Q: What does PET-OMAD-S (machine-learned potential) give for Ga₈B₄AsPSb₁₀ in Cm, #8?
A: The ΔH_f is 0.12 eV per atom.

Q: What does mBEEF give for ScInGaNiO₆ in R3, #146 (remark: doubtful: it includes the strain energy of another functional's geometry)?
A: The ΔH_f is -2.10 eV per atom.

Q: What does PBEsol give for Sc₂PtAl₄Ge₂ in I4/mmm, #139?
A: The ΔH_f is -0.69 eV per atom.

Q: What does r²SCAN give for AuCuGaAl in F4̄3m, #216?
A: The ΔH_f is -0.03 eV per atom.

Q: What does r²SCAN give for Nb4IrRhAl6 in P-3m1?
A: The ΔH_f is -0.70 eV per atom.

Q: What does r2SCAN+D3(BJ) give for TiSeHBr in R3m, #160?
A: The ΔH_f is -1.10 eV per atom.

Q: What does LDA give for ordered WSe₁.₂Te₀.₈ in P3̄m1, #164 (remark: doubtful: it includes the strain energy of another functional's geometry)?
A: The ΔH_f is -0.15 eV per atom.

Task: estimate the HSE06 result for Nb₇Ge in Pm3̄, #200.
Answer: ΔH_f -0.21 eV per atom

Q: What does vdW-DF3-opt2 give for Ta₂C in I4/mcm, #140 (remark: doubtful: it includes the strain energy of another functional's geometry)?
A: The ΔH_f is -0.19 eV per atom.
When Ta2C (P-3m1) is measured, the formation enthalpy is -47.2 kcal/mol (298 K).

Q: What does PBEsol give for Rh₅Ge in C2/m, #12?
A: The ΔH_f is -0.16 eV per atom.

Task: estimate the LDA result for C5H5NS3 in P-1 (remark: doubtful: it includes the strain energy of another functional's geometry).
Answer: ΔH_f 0.00 eV per atom

Q: What does r²SCAN give for CuCN₂ in P6₃/mmc, #194?
A: The ΔH_f is 0.31 eV per atom.

Q: What does RPA@r2SCAN give for NiAl2Se4 in C2/m (remark: not the ground state; doubtful)?
A: The ΔH_f is -0.72 eV per atom.

Task: estimate the LDA result for AgGaSTe in R3m, #160 (remark: doubtful: it includes the strain energy of another functional's geometry).
Answer: ΔH_f -0.16 eV per atom

Q: What does PET-MAD-S 1.6 (machine-learned potential) give for Ag4Sn in C2/m (remark: doubtful)?
A: The ΔH_f is 0.03 eV per atom.

Q: What does SCAN give for Pb₃Cd₃SSe₅ in P3m1, #156 (remark: doubtful: it includes the strain energy of another functional's geometry)?
A: The ΔH_f is -0.52 eV per atom.

Q: What does HSE06 give for MnRhCoGe in F-43m (remark: doubtful: it includes the strain energy of another functional's geometry)?
A: The ΔH_f is -0.55 eV per atom.

Q: What does PET-OMat-S (machine-learned potential) give for Cr₃Au in Pm3̄n, #223?
A: The ΔH_f is 0.32 eV per atom.

Q: What does r2SCAN+rVV10 give for CS₂ in Pnma, #62?
A: The ΔH_f is 0.21 eV per atom.

Task: estimate the LDA result for V2Sn3S6Se4 in P3m1 (remark: doubtful: it includes the strain energy of another functional's geometry).
Answer: ΔH_f -0.58 eV per atom

Task: estimate the LDA result for CaLaCu2Pb2 in P-3m1 (remark: doubtful: it includes the strain energy of another functional's geometry).
Answer: ΔH_f -0.38 eV per atom

Task: estimate the PET-OMat-S (machine-learned potential) result for K₃In₂Br₅ in I4/mmm, #139.
Answer: ΔH_f -1.44 eV per atom

Q: What does r²SCAN give for Cr₂Cu₃Ge in P6₃/mmc, #194 (remark: not the ground state)?
A: The ΔH_f is 0.07 eV per atom.

Q: What does r²SCAN give for CoPtNi₃Al₃ in Amm2, #38?
A: The ΔH_f is -0.49 eV per atom.

Q: What does PBEsol give for MgGeIn₂Ga₂O₈ in Cm, #8?
A: The ΔH_f is -1.76 eV per atom.

Q: What does LDA give for Ti₃Ga₇ in C2/m, #12 (remark: doubtful: it includes the strain energy of another functional's geometry)?
A: The ΔH_f is -0.48 eV per atom.

Task: estimate the MACE-MPA-0 (machine-learned potential) result for BeCdSnO₄ in P4̄2₁m, #113.
Answer: ΔH_f -1.70 eV per atom

Task: estimate the r²SCAN result for FeCo3Si2 in C2/m (remark: doubtful: it includes the strain energy of another functional's geometry).
Answer: ΔH_f -0.36 eV per atom

Q: What does PBEsol give for YSc₂In₂N₅ in C2/c, #15?
A: The ΔH_f is -1.12 eV per atom.

Q: What does RPA@r2SCAN give for AgBGeS4 in I-4?
A: The ΔH_f is -0.47 eV per atom.

Q: What does PET-OMAD-S (machine-learned potential) give for NaRhS2 in R3m?
A: The ΔH_f is -0.79 eV per atom.

Q: What does HSE06 give for PbBiAsO5 in P-1?
A: The ΔH_f is -1.30 eV per atom.